Simulation summary

When P3121 Te(10-10) on R-3m RbSmSe2(10-14) is calculated with r2SCAN+rVV10, the work of separation is 0.37 J m⁻², the minimum atom–atom distance between film and substrate is 3.01 Å and the potential step due to the interface dipole is 0.74 eV.
We ran r2SCAN+rVV10 on Al (001) on a Si-terminated La2SiO5 (010) substrate (remark: this method failed its lab check) and found that its work of separation is 0.86 J m⁻², its work of adhesion (lesser of the work of separation and twice the metal surface energy) is 0.86 J m⁻² and its contact angle is 106 deg.
When Ta2C (10-10) (P-3m1) with a Cu3Al (100) (Pmmn) overlayer is calculated with r2SCAN+rVV10, the work of separation is 4.15 J m⁻², the minimum atom–atom distance between film and substrate is 2.47 Å and the contact potential difference Φ(Cu3Al) − Φ(Ta2C) is 0.62 eV.
When Sb (0001) on a TaSi2 (0001) substrate is calculated with r2SCAN+rVV10, the work of separation is 1.15 J m⁻², the contact angle is 0 deg and the equilibrium interface separation deq is 2.41 Å.
We ran r2SCAN+rVV10 on I4/mcm FeSn2(100) on Pnma NiGe(011) and found that its work of separation is 2.51 J m⁻², its minimum atom–atom distance between film and substrate is 2.30 Å and its contact potential difference Φ(FeSn2) − Φ(NiGe) is -0.80 eV.
When Cu3Au (111) on a MgWO4 (010) substrate is calculated with r2SCAN+rVV10 (remark: this method failed a lab check: a work of adhesion's change between two substrates), the work of separation is 0.65 J m⁻², the work of adhesion (lesser of the work of separation and twice the metal surface energy) is 0.65 J m⁻² and the contact angle is 127 deg.
When Ta (110) (Im-3m) with a TiIr3 (110) (Pm-3m) overlayer is calculated with r2SCAN+rVV10, the work of separation is 6.49 J m⁻², the minimum atom–atom distance between film and substrate is 2.56 Å and the contact potential difference Φ(TiIr3) − Φ(Ta) is -0.20 eV.
When MgO (100) (Fm-3m) with an YSi2 (10-10) (P6/mmm) overlayer is calculated with r2SCAN+rVV10 (remark: this method failed a lab check: work of separation), the work of separation is 0.47 J m⁻².
When Fd-3m ScNi2(100) on R-3m ScAlCO(01-12) is calculated with r2SCAN+rVV10 (remark: this method failed a lab check: work of separation), the work of separation is 2.34 J m⁻².
We ran r2SCAN+rVV10 on Ag (111) (Fm-3m) with a Ta2Te3 (20-1) (C2/m) overlayer and found that its work of separation is 0.90 J m⁻², its minimum atom–atom distance between film and substrate is 2.80 Å and its contact potential difference Φ(Ta2Te3) − Φ(Ag) is 0.33 eV.
We ran r2SCAN+rVV10 on Au (111) on a ScN (001) substrate (remark: this method failed its lab check) and found that its work of separation is 1.15 J m⁻² and its work of adhesion (lesser of the work of separation and twice the metal surface energy) is 1.15 J m⁻².
We ran r2SCAN+rVV10 on P63/mmc Ti2AlC(0001) on I-42m Cu2CdGeSe4(103) (remark: this method failed a lab check: work of separation) and found that its work of separation is 3.41 J m⁻².
We ran r2SCAN+rVV10 on I-42d CdSiAs2(110) on P-3m1 CaCd2P2(10-11) and found that its work of separation is 0.52 J m⁻², its minimum atom–atom distance between film and substrate is 2.30 Å and its potential step due to the interface dipole is 0.86 eV.
We ran r2SCAN+rVV10 on P6222 NbGe2(10-10) on Pnnm PtGe2(110) and found that its work of separation is 2.03 J m⁻², its minimum atom–atom distance between film and substrate is 2.45 Å and its contact potential difference Φ(NbGe2) − Φ(PtGe2) is -0.66 eV.
We ran r2SCAN+rVV10 on Fddd Sc2Te3(001) on Pbam PbZrO3(100) and found that its work of separation is 0.54 J m⁻², its minimum atom–atom distance between film and substrate is 1.95 Å and its potential step due to the interface dipole is 0.53 eV.
We ran r2SCAN+rVV10 on BaMoO3 (100) (Pm-3m) with a TaIr3 (100) (Pm-3m) overlayer and found that its work of separation is 4.23 J m⁻², its minimum atom–atom distance between film and substrate is 2.06 Å and its contact potential difference Φ(TaIr3) − Φ(BaMoO3) is 1.74 eV.